First-principles data

Compound & System & Functional & Remark & Isotropic hf interaction constant a of ⁶⁹Ga [MHz] & Anisotropic part (A∥ − a$_{iso}$)/2 of the ⁶⁹Ga hyperfine interaction [MHz] \\
\hline
α-GaN & germanium–vacancy defect pair (GeGa–VGa), charge -1, spin 1/2, about Cs symmetry, nucleus: Ga with 4 N at 1.92 to 1.98 Å, 1.92 Å from the atom with the most spin, mean of 2 alike & HSE06 hybrid DFT & the isotropic part lacks core polarization & -96.7 & 0.96 \\